Computed values

| formula | space group | system | functional | E_form [eV/atom] |
|---|---|---|---|---|
| BaSrCa2N2Cl2 | R3m | 2 + 2 superlattice | PBE | -1.45 |